Calculated properties

Task: estimate the GGA-PBEsol result for tetragonal Al2InZr (No. 123).
Answer: resistivity times mean free path, ρλ (in the basal plane) 9.640 10⁻¹⁶ Ω m², resistivity times mean free path, ρλ (along c) 9.673 10⁻¹⁶ Ω m², Poisson's ratio (Hill average) 0.293, longitudinal speed of sound in a polycrystal 5.274 km/s, transverse speed of sound in a polycrystal 2.851 km/s and elastic Debye temperature 358.5 K

Task: estimate the GGA-PBEsol result for rhombohedral GeCd2Zn3O6 (No. 146).
Answer: electron effective mass 1.90 electron masses

Task: estimate the GGA-PBEsol result for tetragonal Al4InP3As2 (No. 119).
Answer: lowest optical phonon at the zone centre (negative if imaginary) 53.28 cm⁻¹

Q: What does r²SCAN give for cubic perovskite strontium ferrate(IV)?
A: The density of states within about 0.2 eV of the Fermi level is 0.167 states/eV per atom, the spin polarisation near the Fermi level is 13.05 % and the largest spin moment on one atom is 3.279 μB.
Measurements on SrFeO3 (Pm-3m) find an ordered moment of 2.7 μB (cubic perovskite, for Fe, spiral order, near-stoichiometric oxygen).

Q: What does vdW-DF2 give for Ti6Ga2N (P-3m1)?
A: The density of states within about 0.2 eV of the Fermi level is 1.137 states/eV per atom.

Q: What does revTPSS give for rhombohedral Al2CuAg (No. 160)?
A: The density of states within about 0.2 eV of the Fermi level is 0.363 states/eV per atom.

Q: What does vdW-DF give for HgPtCl6 (C2/m)?
A: The lowest optical phonon at the zone centre (negative if imaginary) is 39.19 cm⁻¹.

Task: estimate the r²SCAN result for monoclinic Al3GaN3As (No. 8) (remark: without LO-TO splitting).
Answer: highest zone-center phonon 650 cm⁻¹

Task: estimate the r2SCAN+D3(BJ) result for In2Se (P-3m1) (on the lattice of In2Te) (remark: doubtful).
Answer: mean Fermi velocity 5.347 10⁵ m/s

Task: estimate the PET-OMAD-S (machine-learned potential) result for rhombohedral AuBa2Si (No. 160) (remark: without LO-TO splitting).
Answer: highest zone-center phonon 249 cm⁻¹

Task: estimate the GLLB-SC result for monoclinic BiVO5 (No. 15) ((001)-plane biaxial strain: +1.5%).
Answer: computed smallest direct gap 2.394 eV

Task: estimate the HSE result for tetragonal ZnCdMn2O4 (No. 121) (remark: not the ground state).
Answer: volume 14 Å³ per atom

Q: What does r²SCAN give for rhombohedral PtPb3S7Te (No. 160) (at the lattice parameters of Sn3PtS7Te) (remark: doubtful: differences from other cells or methods may come from unequal k-meshes, smearings or other settings)?
A: The lowest optical phonon at the zone centre (negative if imaginary) is 40.75 cm⁻¹.

Q: What does MEAM (force field) give for orthorhombic NiV2 (No. 69) (under biaxial strain of +2% in the (010) plane, other dimensions fixed) (remark: doubtful: it relaxed to a cell whose proportions differ from the given one's by over 8%; without LO-TO splitting)?
A: The highest zone-center phonon is 309 cm⁻¹.

Task: estimate the r²SCAN result for monoclinic Ag3NaBr3I (No. 8).
Answer: density 4.530 g/cm³, mean distance to the nearest neighbour 2.733 Å, lattice constant a 8.927 Å, lattice constant b 9.158 Å, lattice constant c 7.686 Å and β of the conventional cell 123.7 °

Task: estimate the PET-MAD-S 1.6 (machine-learned potential) result for MgPb2SSe2 (Cmc21) (remark: without LO-TO splitting).
Answer: highest zone-center phonon 285 cm⁻¹

Task: estimate the r²SCAN result for CaPdBi2O6 (R3) (remark: doubtful: two programs disagree under PBEsol).
Answer: hole mass (harmonic mean over directions) 1.767 m_e

Task: estimate the SevenNet-0+D3(BJ) (machine-learned potential) result for trigonal TlSrO6I (No. 149).
Answer: bulk modulus 80 GPa

Q: What does HSE give for orthorhombic B2NP (No. 31) (-2.25% [010] uniaxial strain)?
A: The computed band gap is 1.5 eV.

Task: estimate the WC result for ZnGaAsS (R3m) (remark: doubtful: it includes the strain energy of another functional's geometry).
Answer: formation energy -0.5 eV per atom

Task: estimate the GGA-PBEsol result for WMoRu4Cu2 (Amm2).
Answer: phonon-limited resistivity at 300 K 42 μΩ cm

Task: estimate the HSE result for tetragonal Mo2Ge (No. 129).
Answer: density of states within about 0.2 eV of the Fermi level 0.558 states/eV per atom

Q: What does Hartree-Fock give for tetragonal magnesium indium selenide (No. 121)?
A: The computed band gap is 7.9 eV.

Task: estimate the DFT-LDA result for tetragonal Ag2Zr2Ca (No. 139).
Answer: formation energy 0.0 eV per atom

Q: What does GFN1-xTB (tight binding) give for In6PAs4Sb (P3m1)?
A: The volume is 29 Å³ per atom.

Task: estimate the vdW-DF-cx result for triclinic Ga2AsPSe6Te2 (No. 1) (remark: doubtful: it includes the strain energy of another functional's geometry).
Answer: formation energy -0.1 eV per atom

Task: estimate the LAK result for tetragonal CuIrLi4 (No. 97).
Answer: density of states within about 0.2 eV of the Fermi level 0.261 states/eV per atom

Task: estimate the HSE result for trigonal AlSiS3 (No. 162).
Answer: volume 19 Å³ per atom

Q: What does DFT-LDA give for CuAu-ordered GaAlN2 (P-4m2)?
A: The formation energy is -1.2 eV per atom.

Task: estimate the HSE result for zircon-type ZrSiO4 ((110)-plane biaxial strain: +1%).
Answer: computed smallest direct gap 6.737 eV

Task: estimate the GGA-PBEsol result for tetragonal GaAuPd4P (No. 123) (remark: doubtful).
Answer: density of states within about 0.2 eV of the Fermi level 0.360 states/eV per atom

Q: What does PET-OMat-S (machine-learned potential) give for tetragonal Hg5S2Se2Te (No. 119)?
A: The shear modulus (Hill average) is 14.03 GPa, the Young's modulus (Hill average) is 37.86 GPa, the elastic constant C11 is 66.58 GPa, the elastic constant C12 is 22.67 GPa, the elastic constant C13 is 37.15 GPa and the elastic constant C33 is 50.42 GPa.